Simulation summary

r²SCAN+rVV10 gives Mg+Hf co-substituted rocksalt Al0.75Sc0.25N (cation-site fractions: 8.33% Mg, 8.33% Hf) (stress-free, one quasi-random Al28Sc12Hf4Mg4N48 cell) an effective coordination number of Al of 5.8, a mean bond length of Al of 2.072 Å, an effective coordination number of Sc of 5.9, a mean bond length of Sc of 2.171 Å, an effective coordination number of Mg of 5.9 and a mean bond length of Mg of 2.181 Å. r²SCAN+rVV10 gives planar-constrained hexagonal h-AlN with 16.7% of the cations replaced by Ca and 16.7% by Si (clamped to the wurtzite phase's (0001) plane at 0% biaxial strain, one quasi-random Al32Ca8Si8N48 cell) an effective coordination number of Al of 3.5, a mean bond length of Al of 1.839 Å, an effective coordination number of Ca of 4.4, a mean bond length of Ca of 2.188 Å, an effective coordination number of Si of 3.5 and a mean bond length of Si of 1.720 Å. r²SCAN+rVV10 gives Ca+Si co-substituted rocksalt Al0.67Sc0.33N (cation-site fractions: 2.08% Ca, 2.08% Si) (stress-free, one quasi-random Al30Sc16SiCaN48 cell) an effective coordination number of Al of 5.8, a mean bond length of Al of 2.070 Å, an effective coordination number of Sc of 5.9, a mean bond length of Sc of 2.166 Å, an effective coordination number of Ca of 5.9 and a mean bond length of Ca of 2.239 Å. r²SCAN+rVV10 gives planar-constrained hexagonal h-AlN with 8.33% of the cations replaced by B and 8.33% by Gd (stress-free, one quasi-random Al40B4Gd4N48 cell) an effective coordination number of Al of 4.2, a mean bond length of Al of 1.934 Å, an effective coordination number of B of 3.0, a mean bond length of B of 1.554 Å, an effective coordination number of Gd of 4.4 and a mean bond length of Gd of 2.217 Å.